DFT results

PBEsol on HSE06 geometries run on SiO2 on Si(001) (model 2), model's only Si atom bonded to three O and one H in the amorphous SiO2 in a stack (remark: atoms' shifts narrowly missed their lab check; one small model of the interface; the frozen core made Si's shifts 12% too large in test molecules; includes this model's interface dipole) finished: initial-state Si 2p binding-energy shift (relative to the mean line inside the Si) = 0.82 eV